{"compound": "cubic Mg31TlGe16", "space_group": "I-43m", "method": "DFT-r2SCAN", "magnetization M [μB per atom]": 0.00}